r2SCAN+D4 run on Cs2I4Se [I4/mmm] (remark: without LO-TO splitting) finished: ω_max(Γ) = 138 cm-1